Computed values

compound, space group, theory, lowest zone-center optical phonon frequency (negative if imaginary) [cm-1]
PbTaO3, Pm-3m, vdW-DF3-opt1, 59.86